Calculated properties

Ca/Ti co-substituted wurtzite AlN with cation-site fractions of 8.33% Ca and 8.33% Ti ((0001) film, biaxial strain ε = -1%, one Al<sub>40</sub>Ca<sub>4</sub>Ti<sub>4</sub>N<sub>48</sub> quasirandom cell, no domain walls) was studied in r²SCAN+rVV10 (remark: not checked against measurements), where its elastic constant C<sub>11</sub> equals 352 GPa, its elastic constant C<sub>12</sub> equals 151 GPa, its elastic constant C<sub>13</sub> equals 120 GPa, its elastic constant C<sub>33</sub> equals 322 GPa and its elastic constant C<sub>44</sub> equals 98 GPa. Within DFT-PBEsol, wurtzite Al0.67Sc0.33N with Ga on 8.33% of the cation sites ((0001) film at +3% biaxial strain, one quasi-random Al28Sc16Ga4N48 cell, single domain) (remark: not checked against measurements) is found to have an elastic constant C<sub>11</sub> of 273 GPa, an elastic constant C<sub>12</sub> of 136 GPa, an elastic constant C<sub>13</sub> of 129 GPa, an elastic constant C<sub>33</sub> of 122 GPa and an elastic constant C<sub>44</sub> of 116 GPa. Nd-doped polar orthorhombic HfO<sub>2</sub> (Pca2₁) with Nd on 6.25% of cation sites and charge-compensating vacancies on 1.56% of O sites ((001) film, -2% biaxial strain, Hf<sub>30</sub>Nd<sub>2</sub>O<sub>63</sub> SQS cell, single domain, axis 1 = long axis, axis 3 ∥ P (fluorite reference)) was studied in DFT-PBEsol (remark: not checked against measurements), where its elastic constant C<sub>11</sub> equals 418 GPa, its elastic constant C<sub>22</sub> equals 374 GPa, its elastic constant C<sub>33</sub> equals 397 GPa, its elastic constant C<sub>23</sub> equals 141 GPa, its elastic constant C<sub>13</sub> equals 139 GPa and its elastic constant C<sub>12</sub> equals 184 GPa. polar orthorhombic (Pca21) HfO2 with Sc on 6.25% of the cation sites and W on 3.12% of the cation sites (stress-free, one quasi-random Hf29Sc2WO64 cell, single domain, axis 1 the long one and 3 along the polarization as counted from fluorite) was studied in DFT-PBEsol (remark: not checked against measurements), where its elastic constant C<sub>11</sub> equals 371 GPa, its elastic constant C<sub>22</sub> equals 388 GPa, its elastic constant C<sub>33</sub> equals 381 GPa, its elastic constant C<sub>23</sub> equals 127 GPa, its elastic constant C<sub>13</sub> equals 110 GPa and its elastic constant C<sub>12</sub> equals 143 GPa. Within DFT-r2SCAN, polar Pca2₁ ZrO<sub>2</sub> with cation-site fractions of 12.5% Sc and 12.5% Ta (σ = 0, Zr<sub>24</sub>Sc<sub>4</sub>Ta<sub>4</sub>O<sub>64</sub> SQS (one configuration), monodomain, direction 1 = longest axis, direction 3 = +P defined from the fluorite structure) (remark: not checked against measurements) is found to have an elastic constant C<sub>11</sub> of 324 GPa, an elastic constant C<sub>22</sub> of 379 GPa, an elastic constant C<sub>33</sub> of 373 GPa, an elastic constant C<sub>23</sub> of 121 GPa, an elastic constant C<sub>13</sub> of 88 GPa and an elastic constant C<sub>12</sub> of 121 GPa. Within DFT-PBEsol, Be-doped polar orthorhombic Hf<sub>0.5</sub>Zr<sub>0.5</sub>O<sub>2</sub> (Pca2₁) with Be on 6.25% of cation sites and charge-compensating vacancies on 3.12% of O sites (σ = 0, Hf<sub>15</sub>Zr<sub>15</sub>Be<sub>2</sub>O<sub>62</sub> SQS (one configuration), monodomain, direction 1 = longest axis, direction 3 = +P defined from the fluorite structure) (remark: not checked against measurements) is found to have an elastic constant C<sub>11</sub> of 320 GPa, an elastic constant C<sub>22</sub> of 363 GPa, an elastic constant C<sub>33</sub> of 380 GPa, an elastic constant C<sub>23</sub> of 128 GPa, an elastic constant C<sub>13</sub> of 110 GPa and an elastic constant C<sub>12</sub> of 127 GPa. Within DFT-r2SCAN, wurtzite GaN containing 16.7 at.% lanthanum relative to total cations ((0001) film, biaxial strain ε = -3%, one Ga<sub>40</sub>La<sub>8</sub>N<sub>48</sub> quasirandom cell, no domain walls) (remark: not checked against measurements) is found to have an elastic constant C<sub>11</sub> of 287 GPa, an elastic constant C<sub>12</sub> of 156 GPa, an elastic constant C<sub>13</sub> of 114 GPa, an elastic constant C<sub>33</sub> of 319 GPa and an elastic constant C<sub>44</sub> of 59 GPa. Eu-doped polar orthorhombic HfO<sub>2</sub> (Pca2₁) with Eu on 12.5% of cation sites and charge-compensating vacancies on 3.12% of O sites (σ = 0, Hf<sub>28</sub>Eu<sub>4</sub>O<sub>62</sub> SQS (one configuration), monodomain, direction 1 = longest axis, direction 3 = +P defined from the fluorite structure) was studied in DFT (LDA) (remark: not checked against measurements), where its elastic constant C<sub>11</sub> equals 352 GPa, its elastic constant C<sub>22</sub> equals 386 GPa, its elastic constant C<sub>33</sub> equals 387 GPa, its elastic constant C<sub>23</sub> equals 140 GPa, its elastic constant C<sub>13</sub> equals 131 GPa and its elastic constant C<sub>12</sub> equals 158 GPa. Sc-doped polar orthorhombic Hf<sub>0.5</sub>Zr<sub>0.5</sub>O<sub>2</sub> (Pca2₁) with Sc on 6.25% of cation sites and charge-compensating vacancies on 1.56% of O sites ((111) film, +3% biaxial strain, Hf<sub>15</sub>Zr<sub>15</sub>Sc<sub>2</sub>O<sub>63</sub> SQS cell, single domain, axis 1 = long axis, axis 3 ∥ P (fluorite reference)) was studied in DFT-r2SCAN (remark: not checked against measurements), where its elastic constant C<sub>11</sub> equals 176 GPa, its elastic constant C<sub>22</sub> equals 342 GPa, its elastic constant C<sub>33</sub> equals 354 GPa, its elastic constant C<sub>23</sub> equals 89 GPa, its elastic constant C<sub>13</sub> equals 25 GPa and its elastic constant C<sub>12</sub> equals 43 GPa. polar Pca2₁ ZrO<sub>2</sub> with cation-site Nb and anion-site N fractions of 6.25% and 3.12% respectively (σ = 0, Zr<sub>30</sub>Nb<sub>2</sub>O<sub>62</sub>N<sub>2</sub> SQS (one configuration), monodomain, direction 1 = longest axis, direction 3 = +P defined from the fluorite structure) was studied in DFT-PBEsol (remark: not checked against measurements), where its elastic constant C<sub>11</sub> equals 357 GPa, its elastic constant C<sub>22</sub> equals 374 GPa, its elastic constant C<sub>33</sub> equals 369 GPa, its elastic constant C<sub>23</sub> equals 126 GPa, its elastic constant C<sub>13</sub> equals 109 GPa and its elastic constant C<sub>12</sub> equals 139 GPa. Within r²SCAN+rVV10, polar orthorhombic (Pca21) Hf0.5Zr0.5O2 with Mg on 3.12% of the cation sites and compensating vacancies on 1.56% of the O sites ((001) film at -2% biaxial strain, one quasi-random Zr16Hf15MgO63 cell, single domain, axis 1 the long one and 3 along the polarization as counted from fluorite) (remark: not checked against measurements) is found to have an elastic constant C<sub>11</sub> of 440 GPa, an elastic constant C<sub>22</sub> of 400 GPa, an elastic constant C<sub>33</sub> of 422 GPa, an elastic constant C<sub>23</sub> of 152 GPa, an elastic constant C<sub>13</sub> of 140 GPa and an elastic constant C<sub>12</sub> of 198 GPa. Within DFT-HSE06, Li/Hf co-substituted wurtzite GaN with cation-site fractions of 12.5% Li and 25% Hf (zero stress, one Ga<sub>30</sub>Hf<sub>12</sub>Li<sub>6</sub>N<sub>48</sub> special quasirandom structure (SQS), single-domain) (remark: not checked against measurements) is found to have an elastic constant C<sub>11</sub> of 260 GPa, an elastic constant C<sub>12</sub> of 118 GPa, an elastic constant C<sub>13</sub> of 105 GPa, an elastic constant C<sub>33</sub> of 155 GPa and an elastic constant C<sub>44</sub> of 79 GPa. wz-Zn<sub>0.67</sub>Mg<sub>0.33</sub>O with La and compensating vacancies on 8.33% and 4.17% of the cation lattice sites, respectively (zero stress, one Zn<sub>26</sub>Mg<sub>16</sub>La<sub>4</sub>O<sub>48</sub> special quasirandom structure (SQS), single-domain) was studied in r²SCAN+rVV10 (remark: not checked against measurements), where its elastic constant C<sub>11</sub> equals 166 GPa, its elastic constant C<sub>12</sub> equals 100 GPa, its elastic constant C<sub>13</sub> equals 94 GPa, its elastic constant C<sub>33</sub> equals 167 GPa and its elastic constant C<sub>44</sub> equals 35 GPa. Within DFT-PBEsol, Zn/Si co-substituted wurtzite AlN with cation-site fractions of 8.33% Zn and 8.33% Si ((0001) film, biaxial strain ε = -1%, one Al<sub>40</sub>Zn<sub>4</sub>Si<sub>4</sub>N<sub>48</sub> quasirandom cell, no domain walls) (remark: not checked against measurements) is found to have an elastic constant C<sub>11</sub> of 385 GPa, an elastic constant C<sub>12</sub> of 149 GPa, an elastic constant C<sub>13</sub> of 109 GPa, an elastic constant C<sub>33</sub> of 379 GPa and an elastic constant C<sub>44</sub> of 102 GPa. Within DFT-PBEsol, polar Pca2₁ ZrO<sub>2</sub> with cation-site fractions of 3.12% Mg and 3.12% W (σ = 0, Zr<sub>30</sub>MgWO<sub>64</sub> SQS (one configuration), monodomain, direction 1 = longest axis, direction 3 = +P defined from the fluorite structure) (remark: not checked against measurements) is found to have an elastic constant C<sub>11</sub> of 340 GPa, an elastic constant C<sub>22</sub> of 363 GPa, an elastic constant C<sub>33</sub> of 354 GPa, an elastic constant C<sub>23</sub> of 120 GPa, an elastic constant C<sub>13</sub> of 102 GPa and an elastic constant C<sub>12</sub> of 133 GPa. wurtzite Al<sub>0.67</sub>Sc<sub>0.33</sub>N containing 8.33 at.% boron relative to total cations ((0001) film, biaxial strain ε = -1%, one Al<sub>28</sub>Sc<sub>16</sub>B<sub>4</sub>N<sub>48</sub> quasirandom cell, no domain walls) was studied in r²SCAN+rVV10 (remark: not checked against measurements), where its elastic constant C<sub>11</sub> equals 309 GPa, its elastic constant C<sub>12</sub> equals 160 GPa, its elastic constant C<sub>13</sub> equals 126 GPa, its elastic constant C<sub>33</sub> equals 211 GPa and its elastic constant C<sub>44</sub> equals 90 GPa. orthorhombic Pca21 HfO<sub>2</sub> in which Y atoms clustered next to one another take 12.5% of the metal sites and 3.12% of the O atoms are removed to balance the charge (fully relaxed Hf<sub>28</sub>Y<sub>4</sub>O<sub>62</sub> supercell, single-domain, x_1 along the long axis and x_3 along P, with P referenced to fluorite) was studied in DFT (LDA) (remark: not checked against measurements), where its elastic constant C<sub>11</sub> equals 378 GPa, its elastic constant C<sub>22</sub> equals 414 GPa, its elastic constant C<sub>33</sub> equals 410 GPa, its elastic constant C<sub>23</sub> equals 148 GPa, its elastic constant C<sub>13</sub> equals 129 GPa and its elastic constant C<sub>12</sub> equals 159 GPa. Within DFT-PBEsol, wurtzite GaN with P on 4.17% of the anion sites (stress-free, Ga48P2N46 cell, single domain) (remark: not checked against measurements) is found to have an elastic constant C<sub>11</sub> of 329 GPa, an elastic constant C<sub>12</sub> of 123 GPa, an elastic constant C<sub>13</sub> of 89 GPa, an elastic constant C<sub>33</sub> of 367 GPa and an elastic constant C<sub>44</sub> of 87 GPa. Within DFT (LDA), Zr-doped Pca21 HfO<sub>2</sub>, 50% of cation sites, with (100)-layered dopants occupying adjacent cation planes in sequence (fully relaxed Hf<sub>16</sub>Zr<sub>16</sub>O<sub>64</sub> supercell, single-domain, x_1 along the long axis and x_3 along P, with P referenced to fluorite) (remark: not checked against measurements) is found to have an elastic constant C<sub>11</sub> of 419 GPa, an elastic constant C<sub>22</sub> of 406 GPa, an elastic constant C<sub>33</sub> of 387 GPa, an elastic constant C<sub>23</sub> of 137 GPa, an elastic constant C<sub>13</sub> of 133 GPa and an elastic constant C<sub>12</sub> of 171 GPa. wurtzite AlN ((0001) film at -3% biaxial strain, single domain) was studied in DFT-r2SCAN (remark: not checked against measurements), where its elastic constant C<sub>11</sub> equals 468 GPa, its elastic constant C<sub>12</sub> equals 186 GPa, its elastic constant C<sub>13</sub> equals 110 GPa, its elastic constant C<sub>33</sub> equals 473 GPa and its elastic constant C<sub>44</sub> equals 110 GPa. wurtzite AlN containing 8.33 at.% yttrium relative to total cations ((0001) film, biaxial strain ε = -1%, one Al<sub>44</sub>Y<sub>4</sub>N<sub>48</sub> quasirandom cell, no domain walls) was studied in DFT-r2SCAN (remark: not checked against measurements), where its elastic constant C<sub>11</sub> equals 371 GPa, its elastic constant C<sub>12</sub> equals 151 GPa, its elastic constant C<sub>13</sub> equals 117 GPa, its elastic constant C<sub>33</sub> equals 350 GPa and its elastic constant C<sub>44</sub> equals 105 GPa. polar orthorhombic (Pca21) ZrO2 with Ga on 3.12% of the cation sites, Sc on 3.12% of the cation sites and compensating vacancies on 1.56% of the O sites (stress-free, one quasi-random Zr30GaScO63 cell, single domain, axis 1 the long one and 3 along the polarization as counted from fluorite) was studied in r²SCAN+rVV10 (remark: not checked against measurements), where its elastic constant C<sub>11</sub> equals 347 GPa, its elastic constant C<sub>22</sub> equals 381 GPa, its elastic constant C<sub>33</sub> equals 381 GPa, its elastic constant C<sub>23</sub> equals 128 GPa, its elastic constant C<sub>13</sub> equals 106 GPa and its elastic constant C<sub>12</sub> equals 139 GPa. Zn/Ti co-substituted wurtzite GaN with cation-site fractions of 25% Zn and 25% Ti (zero stress, one Ga<sub>24</sub>Zn<sub>12</sub>Ti<sub>12</sub>N<sub>48</sub> special quasirandom structure (SQS), single-domain) was studied in DFT-PBEsol (remark: not checked against measurements), where its elastic constant C<sub>11</sub> equals 279 GPa, its elastic constant C<sub>12</sub> equals 132 GPa, its elastic constant C<sub>13</sub> equals 117 GPa, its elastic constant C<sub>33</sub> equals 277 GPa and its elastic constant C<sub>44</sub> equals 68 GPa. wurtzite AlN containing 8.33 at.% lutetium relative to total cations (zero stress, one Al<sub>44</sub>Lu<sub>4</sub>N<sub>48</sub> special quasirandom structure (SQS), single-domain) was studied in DFT-r2SCAN (remark: not checked against measurements), where its elastic constant C<sub>11</sub> equals 367 GPa, its elastic constant C<sub>12</sub> equals 139 GPa, its elastic constant C<sub>13</sub> equals 115 GPa, its elastic constant C<sub>33</sub> equals 330 GPa and its elastic constant C<sub>44</sub> equals 113 GPa.